DFT results

CsBi(SeO4)2 (space group R-3) / r2SCAN / E_above_hull 0.0 meV per atom / cohesion energy 3.68 eV atom⁻¹ / density ρ 4.70 g/cm^3 / spin-orbit-corrected formation energy per atom -1.066 eV atom⁻¹
Ba3InSe4Cl (space group I4/mcm) / r²SCAN+rVV10 shifted to the HSE06 gap / long-wavelength index of refraction 2.28 / electronic contribution to the dielectric constant 5.21 / refractive index at a wavelength of 589 nm 2.40 / static electronic birefringence 0.072 / birefringence at a wavelength of 589 nm 0.093 / Abbe number 15
Ag3P11 (space group Cm) / r2SCAN / mean Bader effective charge QB of Ag 0.23 e / mean Bader effective charge QB of P -0.06 e
Ca2Ti6O11N2 (space group Cm) / r2SCAN / electron effective mass along the b axis 0.62 mₑ / a-axis electron effective mass 2.9 mₑ / conduction-band effective mass normal to the (001) plane 42 mₑ
CsCuRhF6 (space group Imma) / r²SCAN+U / average volume per atom 15.7 Å^3/atom
LiGd2FeO6 (space group R-3) / r²SCAN+U shifted to the HSE06 gap / refractive index at 589 nm (E ⊥ c) 2.76 / n (E ∥ c, λ = 589 nm) 2.77
Cs2RhCl4F2 (space group C2/m) / HSE06 / computed energy gap 1.73 eV
RbAgBe2F6 (space group C2/c) / r2SCAN / shortest Be–F bond length 1.51 Å / shortest Ag–F bond length 2.45 Å / shortest Rb–F bond length 2.78 Å
PbCd2NpO6 (space group R3) / r2SCAN / electron density-of-states effective mass 6.8 mₑ / electron effective density of states (Nc) at 300 K 4.5e+20 cm⁻³ / CB1–CB2 separation within the CBM spin channel 0.04 eV / hole effective mass 5.5 mₑ / hole DOS mass mdh 11 mₑ / Nv at 300 K 9.1e+20 cm⁻³
CuAg4S2 (space group R-3m) / r2SCAN / reflection dip wavelength λ_dip 490 nm / minimum reflectance of the dip 24 %
Au4InBiSb2 (space group I4/mmm) / r2SCAN / Vzz(In) -4.14 ×10²¹ V/m² / indium electric field gradient (EFG) asymmetry parameter 0.00 / abs(CQ) for In 77.4 MHz / frequency of the uppermost In NQR line 12.9 MHz / Vzz(Bi) 17.9 ×10²¹ V/m² / bismuth electric field gradient (EFG) asymmetry parameter 0.00
YMo6Te8 (space group R-3) / r²SCAN+rVV10 / plasma frequency ωp 1.28 eV / rms electron group velocity at EF 1.57 ×10⁵ m/s / electrical resistivity times electron MFP 52.6 ×10⁻¹⁶ Ω m² / minimum plasma energy ħω_p 1.14 eV / maximum plasma frequency 1.53 eV / resistivity–mean free path product along the best axis 36.2 ×10⁻¹⁶ Ω m²
CaLa2ScSe4 (space group P2/m) / r²SCAN+rVV10 / average interband ε₂ between 800 and 2500 nm 6.3
Mg2Pd4AuSb (space group R-3m) / r2SCAN / small-sphere absorption in water over the 400–700 nm range 26 μm²/μm³ / small-sphere absorption in water over the 700–1350 nm range 6.6 μm²/μm³
TlCu3S2 (space group C2/m) / r2SCAN / band gap pressure coefficient 13.3 meV/GPa / computed band gap volume deformation potential -0.65 eV / computed logarithmic volume derivative of the minimum direct bandgap -1.71 eV / B 49.2 GPa
RbTaTeO6 (space group Imma) / r2SCAN / electron effective mass me* along the c direction 0.49 mₑ / a-axis electron effective mass 0.65 mₑ / electron effective mass along the b axis 1.2 mₑ